Calculated properties

Within r2SCAN, SrVB4 [P6/mmm] is found to have an E_form of -0.35 eV per atom.
ScGaB2O6 [R-3, No. 148] (on the lattice of LuScB2O6) was studied in r2SCAN (remark: doubtful), where its hole effective mass (harmonic mean over directions) equals 2.201 m₀.
Within PBEsol+DMFT, VFe2Pd6 [Fmmm, No. 69] is found to have a calculated Eg of 0.00 eV.
TaW2 [Fd-3m, No. 227] was studied in MACE-MPA-0 (machine-learned potential), where its arithmetic mean of the Voigt and Reuss shear moduli equals 94.82 GPa, its VRH Young's modulus equals 255.9 GPa, its C11 equals 391.6 GPa, its C12 equals 229.4 GPa, its C44 equals 105.2 GPa and its Poisson's ratio νH in the Hill approximation equals 0.349.
C12H14N4O6Zn [P-1, No. 2] was studied in r2SCAN+D4, where its calculated Eg equals 2.72 eV.
CdCu2ZnO4 [Pmm2, No. 25] (on the lattice of MgCu2ZnO4) was studied in LDA, where its density of states within about 0.2 eV of the Fermi energy equals 0.352 states/eV per atom.
Within r2SCAN, La6Co2Pt [P-31m] (on the lattice of La6Co2Ni) is found to have a bulk modulus B0 of 24 GPa.
ordered Sn0.125Ge0.625Si0.25 [Pmm2, No. 25] was studied in PBEsol+SOC (remark: doubtful: it includes the strain energy of another functional's geometry), where its E_form equals 0.05 eV per atom.
Within PBEsol, NaAlTe2 [I-42d, No. 122] is found to have a density of 3.838 g/cm³, an average nearest-neighbour interatomic distance of 2.738 angstrom, a lattice parameter a of 7.188 angstrom, a lattice parameter c of 10.22 angstrom and an average distance from the Na site to its 4 nearest neighbors of 3.107 angstrom.
Within PBEsol, Sr4Al5La [P4/mmm, No. 123] is found to have a minimum optical phonon frequency ω_min at the Γ point (imaginary modes negative) of 50.55 cm-1.
Within HSE06, NbW2Se4Te2 [P3m1, No. 156] (remark: doubtful: it includes the strain energy of another functional's geometry) is found to have an E_form of -0.53 eV per atom.
hexagonal close-packed Ta was studied in r2SCAN, where its density equals 16.20 g/cm³, its average nearest-neighbour interatomic distance equals 2.891 angstrom, its lattice parameter a equals 2.891 angstrom, its lattice parameter c equals 5.123 angstrom and its minimum Ta–neighbor distance d_min equals 2.891 angstrom. When Ta (Im-3m) is measured, the density is 16.65 g/cm³ (initial density of shock-compression samples).